First-principles data

Crystal  Space group  System  Method  Remark  Result
Li2AgCu2  I4/mmm  -  HSEsol  -  DOS within ~0.4 eV of EF 0.232 states/eV per atom
BeLi2Br4  I-42m  -  SCAN+rVV10  -  heat of formation -1.7 eV per atom
CoAlSi  P21/m  -  WC  -  DOS within ~0.2 eV of EF 0.483 states/eV per atom
Sc3GaAl2N6  P3m1  -  DFT (PBEsol)  -  Hill shear modulus 64.65 GPa; isotropic Young's modulus in the Voigt–Reuss–Hill (VRH) scheme 171.5 GPa; elastic tensor component C11 266.6 GPa; elastic tensor component C12 119.6 GPa; elastic tensor component C13 126.0 GPa
α′-CoFe  -  +1.2% isotropic strain within the (110) plane  MEAM (force field)  -  elastic strain energy 4.296 meV per atom; ⟨σ∥⟩ (tension positive) 4.778 GPa
ZnV2O6  C2  +5.4% shear strain between [010] and [001]  DFT (PBEsol)  -  elastic strain energy 3.820 meV per atom; τ_shear 1.720 GPa
ZrTi3Zn2N2  Pm  -  DFT (r2SCAN)  -  calculated density 5.968 g/cc; average distance from each atom to its closest neighbor 2.249 Å; lattice parameter a 5.309 Å; lattice parameter b 3.085 Å; c-axis length 6.937 Å; β (conventional cell) 105.4 °
WH  P63/mmc  -3% isotropic strain within the (0001) plane  DFT (r2SCAN)  -  DOS within ~0.2 eV of EF 0.351 states/eV per atom; average band velocity magnitude at EF 5.108 10⁵ m/s; elastic strain energy 30.95 meV per atom; ⟨σ∥⟩ (tension positive) -19.72 GPa
TiAg5  P-62m  -  DFT (PBEsol)  -  heat of formation 0.0 eV per atom
BaLaZn2Si2  P-3m1  -1% isotropic strain within the (0001) plane  DFT (r2SCAN)  -  lattice parameter a 4.229 Å; c-axis length 9.401 Å; calculated density 5.283 g/cc; average distance from each atom to its closest neighbor 2.757 Å; shortest center-to-vertex distance in the La coordination polyhedron 3.242 Å; longest La–X distance (X = first-shell neighbor) 3.250 Å
YAuOS  Cmme  -  DFT-LDA  doubtful: the gap is so narrow that the bands may be inverted  hole effective mass mh* harmonically averaged over directions 0.259 m_0
ZrMo3C4  I4/mmm  -  DFT (r2SCAN)  -  DOS within ~0.2 eV of EF 0.541 states/eV per atom
YAuSTe  R-3m  -  DFT-LDA  doubtful: it includes the strain energy of another functional's geometry  heat of formation -1.1 eV per atom
LiBaBi  P-6m2  -  AM05  -  average volume per atom 33 Å³/atom
RbKS  Pnma  -  DFT (r2SCAN)  -  average volume per atom 32 Å³/atom
ZnCd2C3N6  C2/m  (010)-plane biaxial strain: +2%, cell clamped out of plane  DFT (r2SCAN)  -  average distance from each atom to its closest neighbor 1.507 Å; shortest center-to-vertex distance in the Cd coordination polyhedron 2.390 Å; longest Cd–X distance (X = first-shell neighbor) 2.421 Å